Compound	System	Method	Remark	Resonance frequency for phonon scattering [THz]
zincblende Ge<sub>0.5</sub>Si<sub>0.5</sub>	calcium replacing silicon, ordered model, charge -2, Ca relaxed off the site	HSE06 (partly with r2SCAN force constants) + T-matrix	not checked against measurements; from a small supercell, whose images affect the defect strongly; the real, disordered material conducts heat much less well	1.8